First-principles data

Q: What does PBEsol give for Fe2Pt3Ni3 (space group #99)?
A: The cell length a is 3.746 Å, the c is 7.170 Å, the mass density is 14.41 g/cc and the ⟨d_NN⟩ is 2.519 Å.

Task: estimate the PBEsol result for Fe2CoPd (space group P4/mmm).
Answer: cell length a 2.693 Å, c 6.671 Å, mass density 9.506 g/cc and ⟨d_NN⟩ 2.478 Å

Task: estimate the PBEsol result for Hf2TiNbN4 (space group #160).
Answer: cell length a 3.108 Å, c 30.49 Å, mass density 10.82 g/cc, ⟨d_NN⟩ 2.184 Å, d_min(Nb–first shell) 2.203 Å and maximum first-shell bond length around niobium 2.218 Å

Q: What does LDA give for HfTa2C3 (space group Immm) (-1% biaxial strain in the (001) plane)?
A: The cell length a is 3.119 Å, the b-axis lattice constant is 4.418 Å, the c is 9.515 Å, the mass density is 14.60 g/cc, the ⟨d_NN⟩ is 2.207 Å and the d_min(Ta–first shell) is 2.206 Å.